According to transition-state theory on ωB97M-V//r²SCAN+rVV10, (cyclopentadienyl)trimethoxohafnium adsorbed on a full inhibitor layer of aniline (bound by aniline + OH* → C6H6N* + H2O; 4.2 per nm²), less one molecule per cell, on amorphous HfO2 with 6.7 OH per 100 Å² of surface (1.19 nm² cell, gas at 10 Pa) (remark: not checked against measurements; it binds more strongly between the inhibitors; one patch of a glass that a learned potential made; rates may be too high at low temperature; with estimated vibrations) has a log10 θeq of the intact molecule at 250 °C, neglecting reactions of -4.4.

At the transition-state theory on r²SCAN+rVV10 level, bis(ethylcyclopentadienyl)ruthenium adsorbed on a full inhibitor layer of acetone (bound by acetone → C3H5O* + ½ H2; 4.4 per nm²) on bare Ru(0001) surface (1.57 nm² cell, gas at 10 Pa) (remark: not checked against measurements; with estimated vibrations) shows a log10 θeq of the intact molecule at 250 °C, neglecting reactions of -7.4.

At the transition-state theory on optB88-vdW//r²SCAN+rVV10 level, tricarbonyl(trimethylenemethane)ruthenium adsorbed on a full inhibitor layer of isopropanol (bound by iPrOH → C3H7O* + ½ H2; 3.4 per nm²), less one molecule per cell, on bare Cu(111) surface (1.48 nm² cell, gas at 10 Pa) (remark: not checked against measurements; it binds more strongly between the inhibitors; rates may be too high at low temperature; the inhibitors move aside, over an unknown barrier; with estimated vibrations) shows a log10 θeq of the intact molecule at 250 °C, neglecting reactions of -14.1.

At the transition-state theory on r²SCAN+rVV10 level, bis(ethylcyclopentadienyl)ruthenium adsorbed on a full inhibitor layer of phenol (bound by phenol + OH* → C6H5O* + H2O; 4.1 per nm²) on amorphous SiO2 with 4.1 OH per 100 Å² of surface (1.45 nm² cell, gas at 10 Pa) (remark: not checked against measurements; one patch of a glass that a learned potential made; the slab has a lower form; with estimated vibrations) shows a log10 θeq of the intact molecule at 250 °C, neglecting reactions of -6.4.

According to transition-state theory on ωB97M-V//r²SCAN+rVV10, H2 adsorbed on β-Si3N4(0001) with 6.0 OH and 6.0 NH per nm², carrying the product of O-H* + Ru(PhEt)(Et-chd) → O-Ru(PhEt)(Et-chd·H)* (1.50 nm² cell, gas at 10 Pa) (remark: not checked against measurements; the slab has a lower form) has a log10 θeq of the intact molecule at 250 °C, neglecting reactions of -7.6.

At the transition-state theory on rev-vdW-DF2//r²SCAN+rVV10 level, SiH2I2 adsorbed on a full inhibitor layer of butanethiol (bound by BuSH → C4H9S* + ½ H2; 6.1 per nm²), less one molecule per cell, on bare W(110) (1.48 nm² cell, gas at 10 Pa) (remark: not checked against measurements; the reference layer relaxed to a lower form; with estimated vibrations) shows a log10 θeq of the intact molecule at 400 °C, neglecting reactions of -11.0.

According to transition-state theory on rev-vdW-DF2//r²SCAN+rVV10, diethylzinc adsorbed on a full inhibitor layer of aniline (bound by aniline → C6H6N* + ½ H2; 4.5 per nm²) on clean TiN(100) (1.78 nm² cell, gas at 10 Pa) (remark: not checked against measurements; with estimated vibrations) has a log10 θeq of the intact molecule at 250 °C, neglecting reactions of -10.1.